Calculated properties

Task: estimate the TASK result for an O vacancy with 2 La substituting for 2 neighboring Hf near the a-HfO$_2$/a-In$_2$O$_3$ interface (1.0 Å from interface 1 on the amorphous HfO$_2$ side) (remark: one site in one model; a metastable level in HSE06; the same calculation in HSE06 missed its lab check).
Answer: thermodynamic charge-state transition energy (+2/+1) measured from the valence band top of amorphous In$_2$O$_3$ 0.87 eV and thermodynamic charge-state transition energy (+1/0) measured from the valence band top of amorphous In$_2$O$_3$ 0.33 eV